First-principles data

r2SCAN meta-GGA gives Cu3Zr2TiN6 (C2/m) a density of 6.337 g/cm³, a mean distance to the nearest neighbour of 1.977 Å, a lattice constant a of 5.446 Å, a lattice constant b of 9.847 Å, a lattice constant c of 5.017 Å and a β of the conventional cell of 100.3 °.
EAM (force field) predicts that NiAu4Ag (P4/mmm) has a shear modulus (Hill average) of 33.40 GPa, a Young's modulus (Hill average) of 93.06 GPa, an elastic constant C11 of 204.1 GPa, an elastic constant C12 of 107.7 GPa, an elastic constant C13 of 133.7 GPa and an elastic constant C33 of 155.8 GPa.